DFT results

cubic Ca₂Al₃O₆ (space group I-43m, No. 217)
functional: r²SCAN
calculated energy band gap: 1.43 eV

monoclinic YAsO₄ (space group P2₁/c, No. 14)
functional: r²SCAN
lattice thermal conductivity along the a axis at 300 K from the Boltzmann transport equation with r2SCAN: 3.10 W/m-K
component of the lattice thermal conductivity tensor along b at 300 K (DFT-r2SCAN, BTE): 3.01 W/m-K
r2SCAN BTE lattice thermal conductivity along c at 300 K: 3.34 W/m-K
phonon mean free path at 50% cumulative lattice thermal conductivity at 300 K (BTE, r2SCAN): 11.3 nm
isotopically pure average lattice thermal conductivity at 300 K (r2SCAN, BTE): 3.15 W/m-K
four-phonon scattering rate of heat-carrying phonons normalized to their total rate at 300 K (Boltzmann equation, r2SCAN functional): 7.0 %

orthorhombic Cs₃CdGaS₄ (space group P2₁2₁2₁, No. 19)
functional: HSE
ΔE_f: -1.16 eV/atom

rhombohedral Sr₂InO(OH)₃ (space group R3m, No. 160), gap: G0W0
functional: the Bethe-Salpeter equation (on r²SCAN's bands, from G0W0's gap)
calculated lowest dipole-allowed excitonic transition energy (using the G_0W_0 gap): 2.59 eV

orthorhombic HfTiO₄ (space group Pca2₁, No. 29)
functional: r²SCAN
modulus of rigidity (G): 95 GPa
Young's modulus of elasticity: 244 GPa

orthorhombic MoOF₂ (space group Cmcm, No. 63)
functional: r²SCAN+U+rVV10
ΔE_f: -2.39 eV/atom

monoclinic Sc₈Hf₃TaN₁₂ (space group C2/m, No. 12)
functional: r²SCAN
net magnetization: 0.00 Bohr magnetons per atom

cubic Lu₂Ni₂O₇ (space group Fd-3m, No. 227), temperature: 300
functional: Boltzmann equation in r²SCAN+U
mean phonon thermal conductivity κ_ph at 300 K calculated using r2SCAN with a Hubbard U correction: 8.36 W/m-K
r2SCAN+U BTE phonon thermal conductivity κ_ph in the direction of poorest heat conduction at 300 K: 8.36 W/m-K
ratio of maximum to minimum directional lattice thermal conductivity at 300 K from the Boltzmann transport equation with r2SCAN+U: 1.00
mean relative phonon linewidth at 300 K (r2SCAN+U): 1.5 %
coherence fraction κ_C/κ_L at 300 K (r2SCAN+U, BTE): 6.22 %